Simulation summary

PBE0-D3(BJ)/SMD//B3LYP-D4 predicts that the aqueous cleavage of the Ge-O bond of GeF3-OGe(OH)3 (a cluster model of GeO2) by F⁻ (3 further explicit waters, etchant at 1 mol/L, associative path) (remark: this method missed its lab check; no saddle was found, so a constrained structure stands in for it; in ωB97M-V/SMD it lies below a neighboring minimum, so is no barrier from that side) has a relative Gibbs energy of TS1 (Ge-F formation, 25 °C, separated reactants taken as zero) of 9.7 kJ mol⁻¹.
r2SCAN-D4//ωB97X-D3(BJ) gives the gas-phase dissociative ionization e⁻ + Ru(CO)(PMe3) → Ru(CO)⁺ + PMe3 + 2 e⁻ (remark: not checked against measurements; a ground state's spin is unsure) a thermochemical threshold Eth(0 K) of 9.73 eV.